Calculated properties

trigonal bismuth telluride (Bi4Te) in #164 by GGA-PBEsol -> magnetic moment 0.00 μB per atom
trigonal In17 Mg4 N30 Sn4 Y5 in #143 by r2SCAN meta-GGA -> magnetic moment 0.00 μB per atom
Cs4Ru(CN)6 in C2/m by r2SCAN+rVV10 -> magnetic moment 0.00 μB per atom
cubic ordered Ge0.9375Si0.0625 in #216 by r2SCAN meta-GGA -> magnetic moment 0.00 μB per atom